DFT results

1. C22H15Br2O6P (P1): rVV10 (remark: doubtful) hole effective mass (harmonic mean over directions) 3.526 m₀